{"compound": "In2AsSe", "space_group": "P4/mmm, No. 123", "method": "r²SCAN", "ΔHf [eV atom⁻¹]": -0.41}